Calculated properties

We ran HSE on the W interstitial in orthorhombic Sb2S3 (remark: this charge state isn't settled) and found that its nearest-neighbor W-S distance (charge state +6) is 2.16 Å, its nearest-neighbor W-S distance (charge state +5) is 2.17 Å, its nearest-neighbor W-S distance (charge state +3) is 2.43 Å, its nearest-neighbor W-S distance (charge state 0) is 2.13 Å, its nearest-neighbor W-S distance (charge state -2) is 2.31 Å and its nearest-neighbor W-S distance (charge state -4) is 2.31 Å.